DFT results

Calculations on Zr8C2O in C2/m with r²SCAN yield an atomic volume of 18.1 A^3/atom.
With r2SCAN+rVV10, we obtain for Cu₅C₃N in P3m1, #156 an atomic volume of 8.9 A^3/atom.
With r²SCAN, we obtain for Sc₂Hf₄Ta₂C₇O in R-3m, #166 (no spin) an atomic volume of 11.9 A^3/atom.
With r²SCAN, we obtain for Nd3Cu4Ge4 in Immm an atomic volume of 18.8 A^3/atom.